First-principles data

| compound | symmetry | case | theory | remark | result |
|---|---|---|---|---|---|
| Gd7YMo12O48 | Cm | - | HSE06 | - | calculated band gap 5.06 eV |
| Ba2Ir3O8 | C2/m | (111) surface | r2SCAN | - | specific surface energy 0.87 J m-2 |
| yttrium carbide (Y2C) | R-3m, #166 | - | LDA | - | modulus of elasticity in shear 27 GPa; E-modulus 70 GPa |
| magnesium mercury telluride (MgHg2Te3) | Cc, #9 | (010) face | band alignment in G0W0 (on r2SCAN's bands) | - | E_vac − E_VBM at the G0W0 level 6.14 eV; EA (G0W0, most stable surface) 4.93 eV |
| G-phase Mg6Ni16Si7 | - | - | r2SCAN | - | formation enthalpy -0.54 eV/atom |
| tungsten molybdenum boride (WMoB) | Fmmm, #69 | (100) face | BEEF-vdW, on RPBE's structures | - | energy of adsorption Ead of hydrogen at the BEEF-vdW level -0.74 eV; adsorption energy ΔE_ads of CO calculated with the BEEF-vdW functional -2.38 eV; BEEF-vdW adsorption energy difference E_ads(H) − E_ads(CO) 1.65 eV |
| magnesium niobium vanadium oxide (Mg32Nb15VO72) | P3, #143 | - | r2SCAN | - | net magnetic moment μ 0.00 μ_B/atom |
| ScIn3S6 | R-3 | - | r2SCAN+rVV10 | - | average volume per atom 21.8 Å3/atom |
| Mg2Zn3SeS4 | I-4m2, #119 | - | r2SCAN+rVV10 | - | D_calc 3.55 g cm⁻³; signed distance to the hull of all other phases (positive above) 53 meV/atom; cohesive energy 3.55 eV/atom |
| CoGeAs | Pmn21, #31 | (110) face | RPBE | - | N adsorption energy (RPBE) 0.92 eV |
| ErAsSe | P4/nmm, #129 | - | HSE06 | 4f levels left out | calculated band gap 0.00 eV |
| Ag2HgGeSeS3 | Cm, #8 | - | the study of doping limits (r2SCAN, against HSE06's band edges) | - | depth of the n-type pinning level below the bottom of the conduction band 0.07 eV; E_pin(p-type) − E_VBM 0.29 eV; higher of the two doping limits, each measured into the gap from its band edge 0.29 eV |
| BaAgTe2 | P4/nmm | (112) surface | r2SCAN | - | specific surface energy 0.36 J m-2 |
| magnesium nickel oxide (MgNiO2) | P4/mmm, #123 | - | r2SCAN | - | D_calc 5.24 g cm⁻³; signed distance to the hull of all other phases (positive above) -6 meV/atom; cohesive energy 5.10 eV/atom |
| lanthanum rhodium oxide (La3RhO6) | R-3, #148 | - | HSE06 | - | net magnetic moment μ 0.00 μ_B/atom |
| magnesium zinc nitride (Mg5ZnN4) | Pmmn, #59 | - | HSE06 | - | calculated Eg (direct) 2.13 eV |